formula  symmetry  functional  remark  result  experiment
Y3RhGa3Sn2  P-62m  GGA-PBEsol  -  C$_{33}$ 159.9 GPa; C$_{44}$ 74.73 GPa; isotropic Poisson ratio (VRH) 0.241; polycrystalline longitudinal sound velocity 4.570 km s⁻¹; isotropic aggregate V$_{S}$ 2.670 km s⁻¹; elastic-constant Debye temperature T$_{D}$ 319.1 K  -
HfRuPtSi$_{2}$  I$\bar{4}$m2, no. 119  GGA-PBEsol  -  C$_{33}$ 381.2 GPa; C$_{44}$ 73.91 GPa; isotropic Poisson ratio (VRH) 0.307; polycrystalline longitudinal sound velocity 5.425 km s⁻¹; isotropic aggregate V$_{S}$ 2.865 km s⁻¹; elastic-constant Debye temperature T$_{D}$ 384.8 K  -
AgCu$_{9}$  P4/mmm, no. 123  GGA-PBEsol  -  C$_{33}$ 191.3 GPa; C$_{44}$ 78.02 GPa; isotropic Poisson ratio (VRH) 0.347; polycrystalline longitudinal sound velocity 4.962 km s⁻¹; isotropic aggregate V$_{S}$ 2.401 km s⁻¹; elastic-constant Debye temperature T$_{D}$ 351.9 K  -
Ag$_{4}$Pt$_{5}$  I4/mmm, no. 139  r²SCAN  -  C$_{33}$ 228.2 GPa; C$_{44}$ 68.57 GPa; isotropic Poisson ratio (VRH) 0.369; polycrystalline longitudinal sound velocity 3.906 km s⁻¹; isotropic aggregate V$_{S}$ 1.781 km s⁻¹; elastic-constant Debye temperature T$_{D}$ 237.0 K  -
MgYCu  P-62m  HSE  -  C$_{33}$ 70.09 GPa; C$_{44}$ 31.03 GPa; isotropic Poisson ratio (VRH) 0.348; polycrystalline longitudinal sound velocity 4.344 km s⁻¹; isotropic aggregate V$_{S}$ 2.098 km s⁻¹; elastic-constant Debye temperature T$_{D}$ 251.6 K  -
rutile HfO$_{2}$  -  HSE  doubtful: two programs disagree under PBEsol  C$_{33}$ 493.4 GPa; isotropic Poisson ratio (VRH) 0.291  HfO2 (phase not stated): Poisson's ratio 0.25 (bulk value)
Ni$_{12}$ZnSb$_{3}$  P4/mmm, no. 123  HSEsol  -  C$_{33}$ 287.0 GPa; C$_{44}$ 111.5 GPa; isotropic Poisson ratio (VRH) 0.308  -
LaNiPt$_{3}$Ga$_{6}$  P$\bar{6}$m2, no. 187  GGA-PBEsol  -  C$_{33}$ 181.5 GPa; C$_{44}$ 61.00 GPa; ω$_{max}$(Γ) of the simulation cell 226.7 cm-1; isotropic Poisson ratio (VRH) 0.345; polycrystalline longitudinal sound velocity 4.314 km s⁻¹; isotropic aggregate V$_{S}$ 2.096 km s⁻¹  -